Task: estimate the r²SCAN result for PbMg7Ge4 [No. 44] (middle pair).
Answer: shortest distance between the two Pb atoms 5.094 Å

Task: estimate the r²SCAN result for the (1 1 0) PdPt4Fe5 surface [No. 10] (film 9.2 angstroms in thickness).
Answer: surface energy 2.19 J/m2

Task: estimate the r²SCAN result for the (1 0 0) Cu2Ag3Co surface [No. 12] (film 4.1 angstroms in thickness).
Answer: density of states within about 0.2 eV of the Fermi level 0.406 states/eV per atom, spin polarisation near the Fermi level -33.16 % and largest spin moment on one atom 1.918 μB

Q: What does r²SCAN give for cobalt incorporated on the nickel sublattice (Co_Ni) in NiMg5 [No. 189] (1/6 substitution)?
A: The lattice constant a is 5.246 Å, the lattice constant c is 4.786 Å, the mean distance from the doped site to its 12 nearest neighbours is 2.980 Å and the change in volume per atom is 0.407 %.

Task: estimate the MACE-MPA-0 (machine-learned potential) result for gallium incorporated on the cobalt sublattice (Ga_Co) (site 1 of 5) in Co5Fe3 [No. 99] (1/20 substitution).
Answer: substitution energy -0.34 eV

Q: What does HISS give for the (1 0 0) PdMg2 surface [No. 140] (film 6.3 angstroms in thickness)?
A: The density of states within about 0.2 eV of the Fermi level is 0.357 states/eV per atom.

Q: What does r²SCAN give for FeZrSb [No. 186]?
A: The density of states within about 0.2 eV of the Fermi level is 0.479 states/eV per atom, the spin polarisation near the Fermi level is -23.15 % and the largest spin moment on one atom is 2.147 μB.

Task: estimate the HSE result for ZnPdMg3 [No. 12] (remark: doubtful: it includes the strain energy of another functional's geometry).
Answer: formation energy -0.39 eV/atom